| formula | symmetry | method | remark | heat of formation [eV per atom] |
|---|---|---|---|---|
| tetragonal ZnPdPtSc | I-4m2, No. 119 | optB88-vdW | - | -0.9 |
| orthorhombic SnAg₂SeTe₂ | Cmc2₁, No. 36 | mBEEF | - | -0.2 |
| Ti3Pd | Pm-3n | PET-OMat-S (machine-learned potential) | - | -0.4 |
| orthorhombic AlSrSi | Cmcm, No. 63 | hybrid DFT (HSE06) | doubtful: it includes the strain energy of another functional's geometry | -0.3 |
| orthorhombic NiCoPdPt | Imma, No. 74 | hybrid DFT (HSE06) | - | -0.4 |
| orthorhombic Cr₃V | Immm, No. 71 | hybrid DFT (HSE06) | - | 0.7 |
| Ga2TeSe | P-6m2 | optPBE-vdW | - | -0.5 |
| tetragonal AgCsC₂ | P4₂/mmc, No. 131 | MACE-MPA-0 (machine-learned potential) | - | 0.3 |
| monoclinic In₃Sc₂YTe₆ | C2/m, No. 12 | DFT (LDA) | doubtful: it includes the strain energy of another functional's geometry | -0.8 |
| TiNb5N6 | P-62m | hybrid DFT (HSE06) | - | -1.3 |
| tetragonal AgSrPO₄ | I-4, No. 82 | MACE-MPA-0 (machine-learned potential) | - | -2.3 |
| monoclinic SnBaS₂ | Pm, No. 6 | DFT (r2SCAN) | - | -1.5 |
| cubic SnPd₂Lu | Fm-3m, No. 225 | DFT (r2SCAN) | - | -0.9 |
| monoclinic Bi₃Rb₂CsTe₂SSe₃ | Cm, No. 8 | r2SCAN+D3(BJ)-ATM | doubtful: it includes the strain energy of another functional's geometry | -0.8 |
| cubic AgLiNaP | F-43m, No. 216 | DFT (LDA) | - | -0.3 |
| trigonal ZrTiSSe₃ | P3m1, No. 156 | DFT-PBEsol | doubtful: it includes the strain energy of another functional's geometry | -1.3 |
| Ca2NH | P-3m1 | RPA@r2SCAN | - | -0.7 |
| monoclinic In₃Sc₆PN₂ | C2/m, No. 12 | vdW-DF2 | doubtful: it includes the strain energy of another functional's geometry | -1.0 |
| tetragonal GaAgBaGe₂ | I-4m2, No. 119 | optPBE-vdW | - | -0.4 |
| TlGaAl3As5 | Imm2 | r2SCAN+rVV10 | - | -0.4 |
| FeRuRhGe | F-43m | DFT (r2SCAN) | - | -0.3 |
| orthorhombic MgCa₃O₄ | Pmmm, No. 47 | r2SCAN+D4 | doubtful: it includes the strain energy of another functional's geometry | -3.1 |
| HfSi2GeO8 | Immm | LAK | doubtful: it includes the strain energy of another functional's geometry | -2.7 |
| tetragonal Ga₂LaSb | P4/mmm, No. 123 | MS-B86bl | doubtful: it includes the strain energy of another functional's geometry | -0.6 |